Simulation summary

Task: estimate the r2SCAN + SOC result for MnInGaBr<sub>4</sub> (space group P2<sub>1</sub>/m).
Answer: orbital magnetic moment of manganese with spins along the b axis 0.016 μB and orbital moment of Mn with magnetisation in the [1 0 0.30] direction 0.014 μB